At the HSE06@PBE level, Si5P6O25 [R-3] shows a computed E_gap of 7.59 eV.